DFT results

* clean a-HfO2 surface, reaction [C6H5N]H* + Hf(NMe2)4 → [C6H5N]Hf(NMe2)3* + HNMe2 (Hf(NMe2)4 = tetrakis(dimethylamido)hafnium) at a full inhibitor layer of aniline (bound by aniline → C6H6N* + H*; 1.7 per nm²), 1.19 nm² cell, gas at 10 Pa: transition-state theory on optB88-vdW//r²SCAN+rVV10 (remark: not checked against measurements; one patch of a glass that a learned potential made; with estimated vibrations) Arrhenius activation energy of the reaction from the adsorbed state at 250 °C 2.00 eV, log10 of the first-order rate constant for reaction of the adsorbed species, in s⁻¹, at 250 °C -6.2, decadic logarithm of the reverse reaction rate constant, k in s⁻¹, at 250 °C 4.6, log10 of the probability of reaction per gas-surface collision at 250 °C -12.3
* bare TiN(100), bis(ethylcyclopentadienyl)ruthenium adsorbed on a full inhibitor layer of iodoethane (bound by EtI → C2H5* + I*; 1.7 per nm²), less one molecule per cell,, 1.78 nm² cell, gas at 10 Pa: transition-state theory on optB88-vdW//r²SCAN+rVV10 (remark: not checked against measurements; with estimated vibrations) log10 of the equilibrium fractional coverage by the intact molecule at 250 °C, ignoring reactions -0.1
* non-crystalline SiO2 with 4.1 surface OH groups per square nanometer, reaction O-H* + HfCl4 → O-HfCl3* + HCl at a full inhibitor layer of octylphosphonic acid (bound by OctPO3H2 + OH* → PC8H18O3* + H2O; 4.1 per nm²), less one molecule per cell,, 1.45 nm² cell: ωB97M-V//r²SCAN+rVV10 (remark: not checked against measurements; one patch of a glass that a learned potential made; the reference layer relaxed to a lower form; the slab has a lower form; the top may be a constrained point on the way into the layer) saddle-point energy relative to the isolated reactants -0.34 eV, shift of the transition-state energy by the inhibitor, inhibited less uninhibited surface, each at its best site 0.37 eV
* clean W(110), WCl5 adsorbed on a full inhibitor layer of aniline (bound by aniline → C6H6N* + ½ H2; 2.7 per nm²), less one molecule per cell,, 1.48 nm² cell: transition-state theory on rev-vdW-DF2//r²SCAN+rVV10 (remark: not checked against measurements; with estimated vibrations) Arrhenius E_des for intact molecular desorption at 400 °C 4.49 eV, common logarithm of k_des in s⁻¹ for the molecularly adsorbed species leaving intact at 250 °C -25.7, common logarithm of k_des in s⁻¹ for the molecularly adsorbed species leaving intact at 400 °C -16.0, common logarithm of k_des in s⁻¹ for the molecularly adsorbed species leaving intact at 550 °C -9.9
* bare Ru(0001), TaCl5 adsorbed on a full inhibitor layer of (dimethylamino)trimethylsilane (bound by SiMe3(NMe2) → SiC5H14N* + ½ H2; 1.9 per nm²), less one molecule per cell,, 1.57 nm² cell, gas at 10 Pa: transition-state theory on rev-vdW-DF2//r²SCAN+rVV10 (remark: not checked against measurements; with estimated vibrations) log10 of the equilibrium fractional coverage by the intact molecule at 400 °C, ignoring reactions 0.0